First-principles data

- TiN in Fm-3m, A step (close-packed, with a square microfacet) on the Ti-ended (111) surface, unreconstructed, one layer high, from the vicinal (112) surface with terraces 6.9 Å wide, second lowest-energy edge termination in PBEsol at midway chemical potentials, whose least coordinated atom is Ti with 3 neighbours, with 0.33 more N atoms per period than the crystal and its terraces would have, for the Ti atom with 5 neighbours within 2.53 Å: DFT (PBEsol) displacement u$_⊥$ from the bulk lattice site (normal to the vicinal plane, positive outwards) -0.05 Å, mean bond-length relaxation (d − d$_{bulk}$)/d$_{bulk}$ -0.5 %, occupied d-band center relative to the Fermi level -3.15 eV